Calculated properties

r2SCAN meta-GGA gives Al7 As7 In1 P1 (Cm, #8) an atomic volume of 23 Å3/atom.